DFT (r2SCAN) predicts that Pd₃Cu₅ intermetallic (Cmmm) has an atomic volume of 12.9 Å3/atom.
HSE06+BSE gives BeMg3Se4 (I-42m) a 589 nm refractive index with excitonic contributions included of 2.430.
SCAN gives ZnAgAl₂ intermetallic (P4/mmm) (remark: doubtful) a Fermi velocity averaged over the Fermi surface of 11.14 10⁵ m/s.
hybrid DFT (HSE06) gives CoPd₅ intermetallic (P6̄2m) ((101̄0) in-plane biaxial strain of +2.25%) a calculated band-gap energy of 0.00 eV.
r²SCAN+D4 gives Cs₆OTeS (P3m1) a mean clamped-ion dielectric constant of 3.967, a directionally averaged long-wavelength refractive index of 1.992 and an optical birefringence (extraordinary minus ordinary) of 0.009.
revTPSS gives TiV₂Sn intermetallic (Ama2) (remark: doubtful: it includes the strain energy of another functional's geometry) an E_f of -0.19 eV/atom.
HSE06+BSE gives Na₂KPO₃S (Cm) a binding energy of the first direct exciton of 1.496 eV, an optical gap (lowest bright exciton) of 4.654 eV and a 589 nm refractive index with excitonic contributions included of 1.788.
TASK predicts that the yttrium molybdenum nitride YMoN₃ (P2₁/m) has a calculated band-gap energy of 1.75 eV.
MS1 predicts that ZrTiPt2Si2 (P-4m2) (-2.4% biaxial strain in the (100) plane) has a calculated band-gap energy of 1.14 eV.
DFT (r2SCAN) predicts that CaGaSiN (P4/nmm) has a D(E) averaged from about 0.2 eV below to about 0.2 eV above EF of 0.129 states/eV per atom.
DFT (r2SCAN) gives AlGa₃PAs₃ (Pmm2) a largest As–ligand distance in the first coordination shell of 2.447 Å.
r²SCAN+D3(BJ) predicts that the cesium potassium hafnium fluoride CsKHfF₆ (P312) has an atomic volume of 22.5 Å3/atom.
hybrid DFT (HSE06) gives ScLuB₂O₆ (R3̄) (uniaxial strain ε = -1% along [0001]) a lowest zone-centre optic mode frequency (negative when imaginary) of 138.1 cm-1.
M11 predicts that aluminum arsenide (P4₂/mnm) (under uniaxial strain of -3.6% in the [110] direction, other dimensions fixed) has a calculated band-gap energy of 6.03 eV. As measured, unstrained AlAs (F-43m) has a band gap of 2.17 eV (298 K).
DFT (r2SCAN) gives Sc2HgIn (Fm-3m) a lowest zone-centre optic mode frequency (negative when imaginary) of 87.38 cm-1.
DFT (LDA) predicts that the zirconium nickel silicide ZrNi₂Si₂ (I4/mmm) has a D(E) averaged from about 0.2 eV below to about 0.2 eV above EF of 0.575 states/eV per atom.
DFT (PBEsol) predicts that zinc-blende GaN (F-43m) (at 8 GPa) has a calculated band-gap energy of 1.98 eV. In the lab, GaN (zincblende, F-43m) at ambient pressure shows a band gap of 3.3 eV (low temperature).
MACE-MPA-0 (machine-learned potential) gives the scandium nitride Sc₂N (I4₁/amd) a lowest zone-centre optic mode frequency (negative when imaginary) of 171.4 cm-1.
DFT (PBEsol) predicts that LaTi₂PdAu intermetallic (I4mm) has an atomic volume of 20.9 Å3/atom.
DFT (LDA) predicts that Ge₆SiC (P3m1) has a lowest zone-centre optic mode frequency (negative when imaginary) of 54.62 cm-1.
HSE12s predicts that MgAg₂Cu intermetallic (I4/mmm) ((110) in-plane biaxial strain of -2.4%) has a calculated band-gap energy of 0.00 eV.
DFT (PBEsol) predicts that BeZn4S5 (I-4m2) has a calculated min. direct gap of 2.475 eV.
AM05 gives the cesium indium chloride CsInCl₃ (Fm3̄m) an atomic volume of 33.7 Å3/atom.
DFT (r2SCAN) gives InGaPSb (Pmm2) (+3% uniaxial strain along [100], other dimensions held) a strain energy of 7.754 meV per atom and a uniaxial normal stress (compression negative) of 2.963 GPa.